Simulation summary

Within WC, PdCo3 (R-3m) (-1.5% biaxial strain in the (0001) plane) is found to have a magnetization M of 1.34 μ_B/atom.
Ag5InSn2 (Pmm2) (+2.4% biaxial strain in the (010) plane) was studied in DFT (PBE), where its electronic density of states near the Fermi level (within about 0.2 eV) equals 0.326 states/eV per atom, its E_strain equals 5.912 meV atom⁻¹ and its average in-plane stress (σxx + σyy)/2 (tensile > 0) equals 1.798 GPa.
HfZrGe2O8 (P2) was studied in DFT (PBEsol) (remark: doubtful), where its hole eff. mass (directional harmonic avg.) equals 1.617 m0.
TaVS5 (I4mm) (4.5 GPa) was studied in DFT (PBE), where its electronic density of states near the Fermi level (within about 0.2 eV) equals 0.519 states/eV per atom.